compound & space group & system & method & remark & result \\
\hline
Cu & Fm-3m & ordered alloy with As on 1 of 16 Cu sites, neutral Cu15As cell of symmetry Im-3m, in tension along [110], other stresses relaxed & RPBE & - & true stress at 8.8% tensile strain 3.84 GPa; true stress at 10% tensile strain 3.53 GPa \\
aluminum nitride & - & $\mathrm{H_{i}}$-$\mathrm{Ge_{Al}}$ complex, charge -1, spin 1/2, about Cs symmetry, nucleus: Ge with 1 H at 1.66 Å and 3 N at 2.01 to 2.10 Å, part of the defect and with the most spin & HSE06 hybrid DFT & this charge is never the stable one; the isotropic part lacks core polarization & ⁷³Ge isotropic HF parameter a -973 MHz; ⁷³Ge anisotropic hf coupling A$_{aniso}$ (A∥ = A$_{iso}$ + 2A_aniso) -4.86 MHz \\